Calculated properties

With DFT-LDA, we obtain for Al₂Pt₄YZr in P6̄m2 (remark: doubtful: it includes the strain energy of another functional's geometry) a ΔHf of -1.2 eV/atom.